Formula & Space group & Case & measured & Theory & Remark & Result \\
\hline
AgInSeS & I212121 & - & - & PBE & - & average bond length from S to its 4 closest atoms 2.545 Å \\
(100)-oriented LiZrSiP surface & P4/nmm & 3.5 Å film & - & PET-OMat-S (machine-learned potential) & - & surface energy 1.37 J m⁻² \\
yttrium scandium indium nitride YScInN3 & P3m1 & (11-20) surface plane, 10.0 Å film & - & PBEsol & - & average nearest-neighbor distance 2.170 Å; film thickness t from the outermost nuclear positions 8.475 Å; minimum nearest-neighbour distance 2.043 Å \\
Mg2TiGeO6 & R3 & substitutional F impurity at the O site (FO) (site 2 of 2), 1 in 24 & - & PW91 & doubtful: it includes the strain energy of another functional's geometry & substitution energy E_sub 0.18 eV \\
zinc-blende GaP & - & - & smallest direct gap 2.89 eV (zincblende, 0 K) & HSE06@PBE & - & computed direct band gap 2.450 eV \\
IrNiCuAl3 intermetallic & P4mm & - & - & BLYP & - & average DOS within approximately ±0.2 eV of the Fermi level 0.251 states/eV per atom \\
KBiPb & Imma & - & - & PET-OMat-S (machine-learned potential) & - & VRH shear modulus G 4.77 GPa; isotropic Young's modulus in the Voigt–Reuss–Hill (VRH) scheme 13.40 GPa; largest normal-mode wavenumber at the simulation cell's Brillouin-zone center 102.4 cm-1; polycrystalline Poisson's ratio ν (Hill average) 0.405; polycrystalline longitudinal elastic wave velocity v_l 2.094 km s⁻¹; S-wave velocity of the polycrystalline material 0.836 km s⁻¹ \\
niobium phosphide NbP & P-6m2 & (11-20) surface plane, 8.3 Å film & - & PBEsol & - & work function 3.94 eV \\